{"formula": "W (110), bare", "case": "reaction Hf(MeCp)2Me(OMe) → Hf(MeCp)2(OMe)* + Me* (Hf(MeCp)2Me(OMe) = methoxo(methyl)bis(methylcyclopentadienyl)hafnium) at a full inhibitor layer of acetic acid (bound by AcOH → C2H3O2* + ½ H2; 7.4 per nm²), 1.48 nm² cell", "xc": "rev-vdW-DF2//r²SCAN+rVV10", "remark": "not checked against measurements; from a constrained structure, not a true saddle; its electronic state is in doubt", "Ea from the adsorbed state [eV]": 7.31}
{"formula": "amorphous mixed oxide of indium, gallium and zinc in the atomic proportions 3:1:2", "case": "Ga atom (neighbours O at 1.80, 1.84, 1.85 and 1.87 Å; nearest metal Zn at 2.87 Å), defect-free, quenched sample 3", "xc": "r2SCAN meta-GGA", "remark": "not checked against measurements; a learned potential made the glass", "Ga 1s BE shift (initial state only) vs. mean Ga BE of the defect-free film [eV]": -0.28}
{"formula": "Si(CH3)3–OSiH3 + NH3 (aqueous Si–O cleavage, low-k organosilicate cluster model)", "case": "3 further explicit waters, etchant at 1 mol/L, associative path", "xc": "PBE0-D3(BJ)/SMD//B3LYP-D4", "remark": "this method missed its lab check", "relative Gibbs energy of the pre-reactive complex (25 °C, separated reactants as zero) [kJ mol⁻¹]": 31.4, "ΔG(INT) vs. separated reactants (adduct, 25 °C) [kJ mol⁻¹]": 78.2, "ΔG of TS2 vs. separated reactants (Si–O cleavage, 25 °C) [kJ mol⁻¹]": 109.8, "product-complex free energy at 25 °C, referenced to the free reactants [kJ mol⁻¹]": 72.6}
{"formula": "monoclinic P21/c HfO2 with 12.5% cation-site Gd doping and 3.12% of O sites vacant for charge compensation", "case": "stress-free, one quasi-random Hf28Gd4O62 cell", "xc": "HSE06 hybrid DFT", "remark": "not checked against measurements", "⟨ε∞⟩": 4.18}